Relaxed structures from a DFT study of P on Si's site next to vanadium (V, which isn't a vacancy) on Si's site in SiC (P63mc)

They can include metastable forms and reference structures, such as a clean host or a free molecule. Learned potentials proposed many of the starting structures, and made any amorphous part.

A periodic cell (C200PSi198V, net moment 2 μB), relaxed in r2SCAN:
400
Lattice="15.3893 0 0 -7.6947 13.3275 0 0 0 20.1545" pbc="T T T"
Si 0 0 -0.001
Si 3.077 0 -0.001
Si 6.156 0 -0.001
Si 9.233 0 0
Si 12.311 0 0
Si -1.539 2.665 -0.002
Si 7.694 2.665 -0.001
Si 10.772 2.665 0
Si -3.078 5.331 -0.001
Si 0 5.331 -0.001
Si 3.078 5.331 -0.001
Si 6.155 5.331 -0.001
Si 9.233 5.331 0
Si -4.617 7.997 0
Si -1.539 7.997 -0.001
Si 1.539 7.997 -0.001
Si 4.616 7.997 -0.001
Si 7.694 7.997 0
Si -6.156 10.662 0
Si -3.079 10.662 -0.001
Si 0 10.663 0
Si 3.077 10.663 0
Si 6.156 10.662 0.001
C 0 0 1.889
C 3.077 0 1.889
C 6.156 0.001 1.889
C 9.233 0 1.89
C 12.311 0 1.889
C -1.539 2.666 1.888
C 1.539 2.667 1.886
C 4.617 2.666 1.887
C 7.694 2.666 1.889
C 10.772 2.666 1.889
C -3.078 5.331 1.888
C 0 5.331 1.888
C 3.077 5.331 1.889
C 6.155 5.331 1.888
C 9.233 5.331 1.889
C -4.617 7.998 1.89
C -1.539 7.997 1.888
C 1.538 7.997 1.889
C 4.616 7.996 1.887
C 7.694 7.998 1.89
C -6.156 10.662 1.889
C -3.079 10.662 1.889
C -0.001 10.663 1.889
C 3.077 10.663 1.889
C 6.156 10.662 1.891
Si 0 1.778 2.517
Si 3.077 1.779 2.515
Si 6.156 1.778 2.519
Si 9.234 1.777 2.519
Si 12.311 1.777 2.519
Si -1.539 4.443 2.518
Si 1.538 4.443 2.518
Si 4.616 4.443 2.518
Si 7.695 4.443 2.519
Si 10.772 4.443 2.519
Si -3.077 7.108 2.517
Si -0.001 7.108 2.519
Si 3.077 7.108 2.519
Si 6.154 7.108 2.518
Si 9.233 7.108 2.519
Si -4.618 9.775 2.522
Si -1.539 9.774 2.519
Si 1.538 9.774 2.519
Si 4.616 9.773 2.518
Si 7.696 9.775 2.523
Si -6.156 12.437 2.52
Si -3.077 12.439 2.517
Si 0 12.44 2.52
Si 3.078 12.439 2.52
Si 6.156 12.44 2.52
C 0.001 1.78 4.411
C 3.078 1.781 4.41
C 6.155 1.778 4.416
C 9.233 1.778 4.416
C 12.312 1.777 4.415
C -1.539 4.443 4.413
C 1.538 4.443 4.416
C 4.616 4.443 4.415
C 7.694 4.443 4.415
C 10.772 4.443 4.415
C -3.076 7.107 4.41
C -0.001 7.108 4.415
C 3.076 7.108 4.414
C 6.153 7.107 4.411
C 9.233 7.108 4.413
C -4.618 9.775 4.42
C -1.539 9.774 4.414
C 1.538 9.774 4.414
C 4.614 9.773 4.411
C 7.697 9.775 4.421
C -6.156 12.438 4.418
C -3.077 12.44 4.413
C -0.001 12.44 4.418
C 3.078 12.44 4.416
C 6.156 12.44 4.416
Si 0.001 0.004 5.035
Si 3.078 0.004 5.023
Si 6.154 0.001 5.038
Si 9.234 0.001 5.039
Si 12.312 0 5.04
Si -1.539 2.667 5.036
Si 1.538 2.666 5.036
Si 4.616 2.667 5.035
Si 7.695 2.667 5.038
Si 10.773 2.667 5.038
Si -3.077 5.331 5.037
Si -0.001 5.332 5.038
Si 3.077 5.332 5.037
Si 6.155 5.332 5.037
Si 9.234 5.332 5.039
Si -4.614 7.994 5.035
Si -1.54 7.996 5.038
Si 1.538 7.997 5.038
Si 4.616 7.997 5.037
Si 7.691 7.994 5.036
Si -3.077 10.662 5.037
Si 0 10.662 5.038
Si 3.077 10.661 5.037
Si 6.152 10.66 5.036
Si -6.154 10.662 5.058
C 0.004 0.011 6.922
C 3.081 0.012 6.907
C 6.152 0.003 6.935
C 9.233 0.001 6.929
C 12.313 0.001 6.93
C -1.538 2.668 6.925
C 1.54 2.664 6.932
C 4.616 2.667 6.93
C 7.694 2.666 6.928
C 10.773 2.666 6.928
C -3.076 5.329 6.925
C 0 5.331 6.928
C 3.077 5.332 6.927
C 6.153 5.329 6.926
C 9.233 5.331 6.929
C -4.609 7.991 6.915
C -1.54 7.998 6.928
C 1.537 7.997 6.927
C 4.614 7.996 6.926
C 7.686 7.991 6.916
C -3.074 10.665 6.926
C 0.001 10.662 6.926
C 3.075 10.661 6.925
C 6.147 10.659 6.916
C -6.152 10.665 6.969
Si 1.548 0.883 7.54
Si 4.61 0.891 7.545
Si 7.695 0.891 7.557
Si 10.774 0.889 7.559
Si 13.853 0.893 7.559
Si -0.001 3.554 7.556
Si 3.078 3.559 7.557
Si 6.156 3.555 7.556
Si 9.235 3.555 7.558
Si 12.313 3.555 7.558
Si -1.541 6.22 7.557
Si 1.538 6.221 7.557
Si 4.616 6.221 7.557
Si 7.691 6.218 7.56
Si 10.776 6.217 7.56
Si -3.084 8.887 7.556
Si -0.001 8.885 7.558
Si 3.077 8.885 7.558
Si 6.156 8.885 7.556
Si 9.234 8.853 7.563
Si -1.535 11.548 7.56
Si 1.539 11.55 7.558
Si 4.613 11.548 7.56
Si -4.597 11.577 7.555
Si 7.668 11.562 7.562
C 9.232 8.738 9.406
C 7.568 11.614 9.407
C -4.49 11.695 9.429
C 1.599 0.859 9.471
C 4.582 0.895 9.476
C 7.686 0.892 9.453
C 10.772 0.89 9.454
C 13.855 0.911 9.454
C 0.007 3.544 9.453
C 6.151 3.544 9.452
C 9.234 3.55 9.454
C 3.078 3.561 9.455
C 12.315 3.552 9.453
C -1.538 6.22 9.454
C 1.537 6.22 9.454
C 4.614 6.218 9.454
C 7.679 6.193 9.454
C 10.788 6.196 9.455
C -3.089 8.9 9.452
C -0.001 8.885 9.454
C 3.074 8.884 9.454
C 6.152 8.882 9.452
C 4.589 11.549 9.455
C -1.513 11.551 9.456
C 1.537 11.552 9.453
V 9.226 10.656 10.008
P 3.105 0.009 10.068
Si 9.234 -0.001 10.076
Si -1.541 2.671 10.08
Si 1.55 2.675 10.084
Si 4.614 2.689 10.087
Si 7.696 2.667 10.078
Si 10.774 2.665 10.077
Si -3.074 5.323 10.079
Si 0.002 5.331 10.077
Si 3.076 5.339 10.078
Si 6.149 5.324 10.079
Si 9.234 5.328 10.075
Si -1.544 8.002 10.076
Si 1.537 7.997 10.077
Si 4.616 7.998 10.076
Si 7.691 7.976 10.074
Si 10.767 7.977 10.075
Si -3.055 10.68 10.083
Si 0.011 10.66 10.079
Si 3.069 10.661 10.078
Si 6.135 10.666 10.075
Si -1.529 13.318 10.084
Si 4.619 13.326 10.075
Si 7.68 13.316 10.082
C 3.083 0.004 11.9
C 0 0.002 11.967
C 6.158 0.002 11.966
C 9.234 0.001 11.965
C 12.313 0 11.965
C -1.538 2.667 11.968
C 1.539 2.667 11.966
C 4.618 2.671 11.969
C 7.695 2.666 11.966
C 10.773 2.666 11.966
C -3.075 5.329 11.969
C 0 5.33 11.966
C 3.077 5.332 11.967
C 6.153 5.329 11.968
C 9.234 5.33 11.966
C -4.615 7.993 11.968
C -1.541 7.997 11.966
C 1.537 7.996 11.967
C 4.615 7.996 11.967
C 7.691 7.992 11.968
C -3.075 10.661 11.968
C 0.002 10.661 11.969
C 3.075 10.661 11.968
C 6.151 10.66 11.968
C 9.232 10.656 12.051
Si -0.003 1.776 12.598
Si 3.079 1.791 12.589
Si 6.159 1.78 12.598
Si 9.235 1.778 12.597
Si 12.312 1.776 12.597
Si -1.54 4.443 12.6
Si 1.538 4.448 12.599
Si 4.617 4.449 12.602
Si 7.695 4.445 12.597
Si 10.773 4.443 12.597
Si -3.081 7.107 12.598
Si -0.002 7.109 12.596
Si 3.077 7.111 12.598
Si 6.156 7.109 12.598
Si 9.232 7.11 12.596
Si -4.626 9.773 12.602
Si -1.537 9.772 12.599
Si 1.54 9.773 12.6
Si 4.617 9.774 12.598
Si 7.698 9.773 12.602
Si -6.167 12.418 12.589
Si -3.066 12.429 12.588
Si 0.005 12.436 12.598
Si 3.08 12.438 12.596
Si 6.155 12.433 12.596
C -0.001 1.779 14.492
C 3.079 1.772 14.48
C 6.156 1.778 14.491
C 9.234 1.777 14.492
C 12.312 1.777 14.492
C -1.539 4.442 14.494
C 1.539 4.442 14.492
C 4.615 4.442 14.495
C 7.694 4.443 14.493
C 10.772 4.442 14.493
C -3.077 7.106 14.494
C 0 7.108 14.492
C 3.077 7.108 14.494
C 6.153 7.106 14.494
C 9.233 7.109 14.494
C -4.608 9.767 14.503
C -1.538 9.774 14.493
C 1.538 9.773 14.495
C 4.614 9.773 14.495
C 7.685 9.768 14.505
C -3.084 12.442 14.481
C -0.001 12.439 14.492
C 3.078 12.439 14.492
C 6.158 12.438 14.493
C -6.149 12.453 14.49
Si 0.002 0.002 15.115
Si 3.076 0.001 15.117
Si 6.155 0.001 15.112
Si 9.234 0 15.115
Si 12.313 -0.001 15.115
Si -1.54 2.666 15.116
Si 1.537 2.665 15.112
Si 4.618 2.665 15.113
Si 7.696 2.667 15.115
Si 10.773 2.666 15.115
Si -3.078 5.331 15.116
Si -0.001 5.331 15.116
Si 3.077 5.332 15.117
Si 6.156 5.332 15.117
Si 9.234 5.333 15.116
Si -4.616 7.995 15.119
Si -1.54 7.996 15.116
Si 1.538 7.996 15.116
Si 4.616 7.997 15.117
Si 7.692 7.996 15.119
Si -6.155 10.66 15.105
Si -3.079 10.659 15.116
Si 0 10.661 15.117
Si 3.078 10.662 15.116
Si 6.154 10.659 15.119
C 0 0 17.004
C 3.079 0.001 17.005
C 6.154 0 17.002
C 9.233 0 17.004
C 12.311 0 17.005
C -1.539 2.665 17.005
C 1.54 2.665 17.001
C 4.616 2.664 17.002
C 7.694 2.665 17.004
C 10.772 2.665 17.005
C -3.078 5.331 17.006
C 0 5.331 17.005
C 3.077 5.331 17.005
C 6.155 5.331 17.006
C 9.233 5.331 17.006
C -4.617 7.995 17.008
C -1.539 7.997 17.005
C 1.538 7.997 17.006
C 4.616 7.997 17.006
C 7.694 7.995 17.009
C -6.156 10.664 17.001
C -3.077 10.665 17.005
C 0 10.663 17.006
C 3.077 10.663 17.006
C 6.153 10.663 17.009
Si 1.539 0.888 17.634
Si 4.617 0.888 17.635
Si 7.694 0.888 17.634
Si 10.773 0.888 17.635
Si 13.85 0.888 17.635
Si 0 3.554 17.634
Si 3.078 3.554 17.634
Si 6.155 3.554 17.634
Si 9.234 3.554 17.635
Si 12.311 3.554 17.635
Si -1.54 6.22 17.635
Si 1.539 6.22 17.636
Si 4.617 6.22 17.636
Si 7.695 6.219 17.637
Si 10.772 6.219 17.637
Si -3.079 8.886 17.635
Si 0 8.885 17.636
Si 3.078 8.885 17.636
Si 6.156 8.885 17.637
Si 9.233 8.886 17.634
Si -4.618 11.55 17.634
Si 7.695 11.55 17.634
Si -1.539 11.551 17.636
Si 1.539 11.551 17.636
Si 4.616 11.551 17.637
C 1.539 0.889 19.53
C 4.617 0.889 19.531
C 7.694 0.888 19.53
C 10.772 0.888 19.531
C 13.85 0.888 19.531
C 0 3.554 19.529
C 3.078 3.554 19.529
C 6.155 3.554 19.529
C 9.233 3.554 19.531
C 12.311 3.554 19.531
C -1.539 6.22 19.531
C 1.539 6.22 19.531
C 4.616 6.219 19.531
C 7.694 6.219 19.533
C 10.772 6.219 19.532
C -3.078 8.886 19.531
C 0 8.886 19.531
C 3.077 8.886 19.531
C 6.155 8.885 19.532
C 9.233 8.886 19.531
C -4.617 11.551 19.53
C -1.539 11.551 19.531
C 1.538 11.551 19.531
C 4.616 11.551 19.533
C 7.695 11.551 19.531
Si 1.539 2.666 20.152
Si 4.617 2.666 20.152
